DFT results

formula & system & theory & remark & step-step repulsion coefficient A (in an energy per length of A/w² for terraces of width w) [meV Å] \\
\hline
WSi2 & step along [001] on the (110) surface, C11b structure, unreconstructed, one layer high & DFT (PBEsol) & not checked against measurements; fitted to a few narrow terraces & 816 \\